Task: estimate the HSE06 result for a defect pair of substitutional zinc on the gallium site and substitutional fluorine on the nitrogen site (Zn<sub>Ga</sub>–F<sub>N</sub>) in wurtzite GaN (P6<sub>3</sub>mc) (charge 0, spin 1/2, about C1 symmetry, nucleus: N with 4 Ga at 1.93 to 1.95 Å, 1.95 Å from the atom with the most spin) (remark: this charge is never the stable one).
Answer: isotropic hyperfine parameter A<sub>iso</sub> of ¹⁴N 35.5 MHz, ¹⁴N anisotropic hyperfine constant b (A∥ = a + 2b) 3.35 MHz, quadrupolar coupling constant C<sub>Q</sub> for nitrogen-14 0.09 MHz, atomic spin population (Voronoi partitioning) 0.076 electrons, PAW-sphere s spin population of the atom 0.012 electrons and p-orbital spin population in the atom's PAW sphere 0.044 electrons

Q: What does HSE06 give for a defect pair of a boron monovacancy and a nitrogen antisite on the boron site (V<sub>B</sub>–N<sub>B</sub>) in h-BN (at the measured lattice, charge 0, spin 1/2, about Cs symmetry, nucleus: N with 2 B at 1.39 Å, with the most spin)?
A: The isotropic hyperfine parameter A<sub>iso</sub> of ¹⁴N is 107 MHz, the ¹⁴N anisotropic hyperfine constant b (A∥ = a + 2b) is 25.0 MHz, the quadrupolar coupling constant C<sub>Q</sub> for nitrogen-14 is 1.30 MHz, the quadrupole asymmetry parameter is 0.47, the atomic spin population (Voronoi partitioning) is 0.507 electrons and the PAW-sphere s spin population of the atom is 0.043 electrons.